Simulation summary

formula	symmetry	case	functional	remark	substitution energy [eV]
tetragonal SnSr<sub>2</sub>O<sub>4</sub>	P4<sub>2</sub>/ncm, #138	Y-for-Sr substitution, 1 in 8	GAM	doubtful: it includes the strain energy of another functional's geometry	-0.05